Computed values

We ran r²SCAN ΔSCF on r²SCAN+rVV10 geometries on a surface Cu atom (bonded to 8 Cu, and to 2 O of the adsorbate; 0.1 Å above the adsorbate-free surface's top heavy atom; one of 2 alike) beside reacted O3 (split into O (on Cu) and O2 (on Cu)) on bare Cu(100) (coverage 0.99 per nm²) (remark: other products may be lower) and found that its Cu 2p3/2 XPS peak position on a Fermi-referenced binding-energy scale calibrated with one measured line is 932.02 eV, its binding energy offset of the copper 2p3/2 photoemission peak from the substrate's own peak is -0.79 eV, its initial-state part of BE(Cu 2p3/2) − BE(substrate Cu 2p3/2) is -0.61 eV and its Cu 2p3/2 XPS shift due to final-state effects, measured from the substrate's own peak is -0.18 eV.